Calculated properties

| crystal | symmetry | method | remark | highest phonon wavenumber at q = 0 (without LO–TO splitting) [cm-1] |
|---|---|---|---|---|
| Ba4OBr6 | P63mc | r2SCAN+rVV10 | without LO-TO splitting | 318 |
| Sc3SiSe2 | C2/c | r²SCAN | without LO-TO splitting | 351 |
| α-Gd2NCl3 | - | r²SCAN | without LO-TO splitting | 607 |
| BiCoIrO6 | P42nm | r2SCAN+U | without LO-TO splitting | 700 |
| CaAgF5 | P-1 | r²SCAN | has imaginary modes; without LO-TO splitting | 599 |
| Be2Ge2AsP3 | C2 | r²SCAN | without LO-TO splitting | 594 |
| YBi3V4O16 | C222 | r²SCAN | without LO-TO splitting | 886 |
| Cs2Mo3O10 | C2/c | r²SCAN | without LO-TO splitting | 982 |
| K2WO3S | C2/m | r²SCAN | without LO-TO splitting | 929 |
| SrGe2F6 | C2/c | r²SCAN | without LO-TO splitting | 558 |
| Ba2Ag2SeSF2 | P4mm | r²SCAN | without LO-TO splitting | 283 |
| Y2SiCl2 | P-3m1 | r2SCAN+rVV10 | without LO-TO splitting | 349 |
| YFe4Ge2 | P42/mnm | r²SCAN | without LO-TO splitting | 302 |
| AgCoS2 | R3m | r²SCAN | has imaginary modes; without LO-TO splitting | 398 |
| RbTlSiS3 | C2/m | r2SCAN+rVV10 | without LO-TO splitting | 574 |
| RbY(TeO3)2 | Pnma | r²SCAN | without LO-TO splitting | 810 |
| potassium indium diphosphate | P21/c | r²SCAN | without LO-TO splitting | 1246 |
| NdTeF | P4/nmm | r²SCAN | without LO-TO splitting | 274 |
| Sr2Ag2IrO6 | C2/m | r²SCAN | has imaginary modes; without LO-TO splitting | 683 |
| monoclinic potassium erbium tungstate | - | r²SCAN | without LO-TO splitting | 941 |
| BiSb7Te12 | C2/m | r2SCAN+rVV10 | without LO-TO splitting | 170 |
| beta-VO(SO4) | Pnma | r2SCAN+U | without LO-TO splitting | 1216 |
| NaMgCl3 | R-3 | r²SCAN | without LO-TO splitting | 310 |
| Mg4MnTe4Se | I-4 | r2SCAN+rVV10 | without LO-TO splitting | 286 |